Computed values

When Ca2MgS3 [Cc, monoclinic] is calculated with r²SCAN, the formation energy is -1.98 eV/atom.
When BeZn3Se2Te2 [Pmm2] is calculated with r2SCAN+rVV10, the formation energy is -0.64 eV/atom.
We ran PBEsol on Cu2CdGeSe3S [P1] and found that its transverse speed of sound in a polycrystal is 2.136 km/s and its elastic Debye temperature is 255.3 K.
We ran SG4 on TiSnPtS6 [P3m1, trigonal] (+1.8% shear strain between [1-100] and [11-20]) and found that its calculated band gap is 0.22 eV.
When Zn6S3Te2Se [C2, monoclinic] is calculated with PBEsol (remark: doubtful), the mean electronic relative permittivity is 7.448 and the long-wavelength refractive index (mean over directions) is 2.729.
When Y2IrAuC [P4/mmm] is calculated with r2SCAN+SOC, the density of states within about 0.2 eV of the Fermi level is 0.278 states/eV per atom.
When MgCuGa [P-62m, hexagonal] is calculated with PET-OMat-S (machine-learned potential), the bulk modulus is 72 GPa.
We ran PET-OMat-S (machine-learned potential) on Cd5MgSTe5 [P3m1, trigonal] and found that its formation energy is -0.54 eV/atom.
When TiSiC2 [Cm] is calculated with PET-OMAD-S (machine-learned potential), the bulk modulus is 184 GPa.
When K2WO4 [Fd-3m] is calculated with PET-MAD-S 1.6 (machine-learned potential), the shear modulus (Hill average) is 23.08 GPa, the Young's modulus (Hill average) is 58.96 GPa, the elastic constant C11 is 89.54 GPa, the elastic constant C12 is 21.40 GPa, the elastic constant C44 is 17.70 GPa and the Poisson's ratio (Hill average) is 0.277.
When SrMg2InSn [I4mm, tetragonal] is calculated with PBEsol, the resistivity times mean free path, ρλ (in the basal plane) is 19.94 10⁻¹⁶ Ω m², the resistivity times mean free path, ρλ (along c) is 48.56 10⁻¹⁶ Ω m², the Poisson's ratio (Hill average) is 0.224, the longitudinal speed of sound in a polycrystal is 4.157 km/s, the transverse speed of sound in a polycrystal is 2.479 km/s and the elastic Debye temperature is 271.4 K.
When chalcopyrite cadmium tin phosphide [I-42d, tetragonal] (+2.25% shear strain between [001] and [100]) is calculated with r²SCAN, the energy relative to the unstrained cell is 1.736 meV/atom and the shear stress is 0.969 GPa.